Q: What does r2SCAN give for polar orthorhombic Hf0.5Zr0.5O2 whose cation sites are 6.25% Y and 6.25% Sc, with 3.12% of the O sites vacant to compensate (stress-free, one quasi-random Hf14Zr14Y2Sc2O62 cell) (remark: not checked against measurements; the polar phase is strongly distorted)?
A: The mean optical permittivity is 4.75.

Q: What does r2SCAN+rVV10 give for ZrO2:Zn (Pca2₁, 9.38% cation-site substitution, 4.69% of O sites vacant for charge balance) (stress-free, one quasi-random Zr29Zn3O61 cell) (remark: not checked against measurements)?
A: The mean optical permittivity is 4.91.

Q: What does LDA give for zirconium-doped HfO2 in the polar Pca2_1 phase, Zr on 25% of cation sites (stress-free, one quasi-random Hf24Zr8O64 cell) (remark: not checked against measurements)?
A: The mean optical permittivity is 5.25.

Q: What does r2SCAN+rVV10 give for polar orthorhombic (Pca21) HfO2 with Sr on 6.25% of the cation sites and compensating vacancies on 3.12% of the O sites (stress-free, one quasi-random Hf30Sr2O62 cell) (remark: not checked against measurements)?
A: The mean optical permittivity is 4.62.

Q: What does LDA give for polar orthorhombic ZrO2 whose cation sites are 6.25% Y and 3.12% Si, with 1.56% of the O sites vacant to compensate (stress-free, one quasi-random Zr29Y2SiO63 cell) (remark: not checked against measurements)?
A: The mean optical permittivity is 5.34.

Task: estimate the LDA result for ZrO2:Lu (Pca2₁, 18.8% cation-site substitution, 4.69% of O sites vacant for charge balance) (stress-free, one quasi-random Zr26Lu6O61 cell) (remark: not checked against measurements; the polar phase is strongly distorted).
Answer: mean optical permittivity 5.25

Q: What does r2SCAN+rVV10 give for monoclinic ZrO2 of space group P21/c doped with Al (12.5% of cation sites) and Ti (6.25% of cation sites), compensated by vacancies on 3.12% of O sites (stress-free, one quasi-random Zr26Al4Ti2O62 cell) (remark: not checked against measurements)?
A: The mean optical permittivity is 4.68.

Q: What does HSE06 give for tetragonal P42/nmc Hf0.5Zr0.5O2 with Ta substituting 6.25% of the cation sites and N substituting 3.12% of the anion sites (stress-free, one quasi-random Hf15Zr15Ta2O62N2 cell) (remark: not checked against measurements; the tetragonal cell is distorted, and is tetragonal only on average; the cell is held, and may deform if free)?
A: The mean optical permittivity is 4.67.

Task: estimate the LDA result for tetragonal (P42/nmc) HfO2 with Ca on 3.12% of the cation sites and compensating vacancies on 1.56% of the O sites (clamped to the polar phase's (001) plane at -2% biaxial strain, in its own lowest orientation, one quasi-random Hf31CaO63 cell) (remark: not checked against measurements).
Answer: mean optical permittivity 5.18

Q: What does r2SCAN give for non-centrosymmetric orthorhombic ZrO2 (Pca2_1) with a cation-site La fraction of 12.5%, a compensating O-site vacancy fraction of 3.12% and dopant clustering on adjacent sites (stress-free, Zr28La4O62 cell) (remark: not checked against measurements; the polar phase is strongly distorted)?
A: The mean optical permittivity is 4.91.

Q: What does PBEsol give for Sc/P co-doped tetragonal Hf0.5Zr0.5O2 (P42/nmc) with 3.12% Sc and 3.12% P on the cation sites (stress-free, one quasi-random Hf15Zr15ScPO64 cell) (remark: not checked against measurements)?
A: The mean optical permittivity is 5.30.

Q: What does LDA give for (La, P) co-doped monoclinic HfO2 (P21/c) with 9.38% La and 9.38% P on the cation sites (stress-free, one quasi-random Hf26La3P3O64 cell) (remark: not checked against measurements)?
A: The mean optical permittivity is 4.77.

Task: estimate the PBEsol result for a tetragonal P42/nmc HfO2 supercell with substitutional Ce clustered on adjacent positions making up 12.5% of the cation sublattice (stress-free, Hf28Ce4O64 cell) (remark: not checked against measurements; the tetragonal cell is distorted, and is tetragonal only on average; the cell is held, and may deform if free).
Answer: mean optical permittivity 5.51

Task: estimate the LDA result for Y-doped tetragonal (P42/nmc) Hf0.5Zr0.5O2 with Y on 6.25% of cation sites and compensating vacancies on 1.56% of O sites (clamped to the polar phase's (001) plane at -3% biaxial strain, in its own lowest orientation, one quasi-random Hf15Zr15Y2O63 cell) (remark: not checked against measurements).
Answer: mean optical permittivity 5.34

Task: estimate the r2SCAN result for Er-doped tetragonal (P42/nmc) Hf0.5Zr0.5O2 with Er on 6.25% of cation sites and compensating vacancies on 1.56% of O sites (clamped to the polar phase's (111) plane at -2% biaxial strain, in its own lowest orientation, one quasi-random Hf15Zr15Er2O63 cell) (remark: not checked against measurements; the tetragonal cell is distorted, and is tetragonal only on average).
Answer: mean optical permittivity 4.80

Task: estimate the r2SCAN+rVV10 result for Hf0.5Zr0.5O2:Eu (Pca2₁, 6.25% cation-site substitution, 1.56% of O sites vacant for charge balance) (stress-free, one quasi-random Hf15Zr15Eu2O63 cell) (remark: not checked against measurements).
Answer: mean optical permittivity 4.84